Simulation summary

With r²SCAN+rVV10 shifted to the HSE06 gap, we obtain for ordered SrTe0.5S0.5 (No. 166) a refractive index at long wavelengths of 2.23, an electronic permittivity of 4.99, a refractive index at 589 nm of 2.37, a birefringence at long wavelengths of 0.009, a birefringence at 589 nm of 0.001 and an onset of direct absorption at 1 per μm of 3.10 eV. Calculations on MnGaAlO4 (No. 63) with r²SCAN+U yield an electron density of states mass of 0.35 m_e, an effective density of conduction states at 300 K of 5.2e+18 per cm³, a distance to the next conduction band of its spin of 2.96 eV, a hole mass of 1.8 m_e, a hole density of states mass of 5.2 m_e and an effective density of valence states at 300 K of 3e+20 per cm³. Calculations on Na3Ba3SbAs2 (No. 189) with r²SCAN+rVV10 yield a volume of 31.3 Å³ per atom. Calculations on KMnBrCl2 (No. 123) with r²SCAN+U+rVV10 yield an electron density of states mass of 1.3 m_e, an effective density of conduction states at 300 K of 3.6e+19 per cm³, a distance to the next conduction band of its spin of 0.22 eV, a hole mass of 1.9 m_e, a hole density of states mass of 7.4 m_e and an effective density of valence states at 300 K of 5.1e+20 per cm³. With HSE06, we obtain for KHgInCl6 (P-31c) a calculated band gap of 4.18 eV. With r2SCAN, we obtain for BaIrAl (No. 62) a quadrupole coupling size (Al) of 12.1 MHz and a highest NQR line (Al) of 3.62 MHz. Calculations on Pd7Au5 (C2/m) with r2SCAN yield an electrons per atom (filled shells, Pd 4d) of 9.4, a band centre from the Fermi level (filled shells, Pd 4d) of -2.04 eV, an electrons per atom (filled shells, Au 5d) of 9.7 and a band centre from the Fermi level (filled shells, Au 5d) of -3.89 eV. With r2SCAN, we obtain for La2YbH8 (No. 71) a mean Bader charge (La) of 1.81 e, a mean Bader charge (Yb) of 1.59 e and a mean Bader charge (H) of -0.65 e.